First-principles data

Within r2SCAN, the (102) surface of chalcopyrite ZnGeSb2 in I-42d is found to have a surface energy of 0.61 J m⁻².

The (10-13) surface of LiSc2S3 in P-3m1, no. 164 was studied in r2SCAN, where its vacuum work function equals 3.23 eV.

Within HSE06, Mg3VO4 in Cmmm, no. 65 is found to have a calculated electronic band gap of 3.12 eV.

BiTaO5 in Cc was studied in G0W0 with spin-orbit coupling, where its calculated electronic band gap equals 2.21 eV.

YNiSb in F-43m, no. 216 (type: ZrBeSi) was studied in the RPA on a second structure type (on r2SCAN's orbitals), where its relative energy of the ZrBeSi-type phase in the random-phase approximation equals 95 meV atom⁻¹.

Within r2SCAN, PmScSiO5 in P2_12_12_1, no. 19 (remark: 4f moments left out) is found to have a net magnetic moment μ of 0.00 μB per atom.

Within r2SCAN, SmScS2 in R-3m is found to have an enthalpy of formation of -2.19 eV atom⁻¹.

Within r2SCAN+rVV10, ZrWS5 in P4/n is found to have a cell volume per atom of 24.2 A^3/atom.

Within HSE06, Rb2ZnCr2Se4 in P4_2/nnm, no. 134 is found to have a calculated minimum vertical gap between the valence and conduction bands of 0.37 eV.

NiAlAsSe in P3m1, no. 156 was studied in r2SCAN+rVV10, where its crystal density equals 5.42 g/cm3, its energy relative to the most stable decomposition products equals 64 meV atom⁻¹, its E_coh equals 4.19 eV atom⁻¹ and its electronic density of states at the Fermi level N(E_F) equals 0.26 per eV per atom.

Within r2SCAN, Ta2MnB4 in Immm, no. 71 is found to have a magnetization μ_0M (r2SCAN) of 0.00 T.

KSbTe2 in C2/c was studied in vdW-DF-cx, where its crystal density equals 4.52 g/cm3 and its energy relative to the most stable decomposition products equals 54 meV atom⁻¹.

Within r2SCAN, Cu2ScGaS4 in I-4, no. 82 is found to have a cell volume per atom of 19.7 A^3/atom.

Mo2SiO5 in R-3, no. 148 was studied in r2SCAN, where its net magnetic moment μ equals 0.00 μB per atom.

When FeO (NaCl type, Fm-3m) is measured, the formation enthalpy is -266 kJ/mol. Within r2SCAN+U, FeO in P21/c is found to have an enthalpy of formation of -1.41 eV atom⁻¹.

Within r2SCAN, Zr6Si in P4/nbm, no. 125 is found to have an enthalpy of formation of -0.26 eV atom⁻¹.

Within r2SCAN, Sb2O3F4 in C2/c, no. 15 is found to have a net magnetic moment μ of 0.00 μB per atom.

Within r2SCAN, the (100) surface of Fe2GeO5 in Ima2, no. 46 (remark: may be polar) is found to have a surface energy of 1.24 J m⁻².

Within PBEsol+DMFT at 600 K with a fixed double counting, paramagnetic, TaMoFe4 in F-43m, no. 216 (double counting: fixed, bands: pbesol, kelvin: 600) is found to have a DMFT gap in the paramagnetic phase of 0.0 eV, a DMFT mass enhancement of 2.02, a coefficient of the T-linear electronic heat capacity per formula unit in DMFT of 66.4 mJ/(mol K²), a largest PM-state long-lived site magnetic moment along one axis calculated with DMFT of 0.87 μB and a largest instantaneous local magnetic moment along one axis from DMFT of 2.01 μB.

ThFeSi in P4/nmm, no. 129 was studied in r2SCAN, where its cell volume per atom equals 19.2 A^3/atom.

LuMoGe in Amm2 was studied in r2SCAN, where its crystal density equals 10.08 g/cm3, its energy relative to the most stable decomposition products equals 200 meV atom⁻¹, its E_coh equals 5.01 eV atom⁻¹ and its electronic density of states at the Fermi level N(E_F) equals 0.40 per eV per atom.

Within r2SCAN+U, CuMgO2 in Pmma, no. 51 is found to have a crystal density of 5.26 g/cm3 and an energy relative to the most stable decomposition products of 29 meV atom⁻¹.

Sc3TiMnP5 in P3m1 was studied in r2SCAN+rVV10, where its cell volume per atom equals 17.3 A^3/atom.

NiCr2ReO6 in R-3 was studied in r2SCAN+U, where its net magnetic moment μ equals 0.50 μB per atom.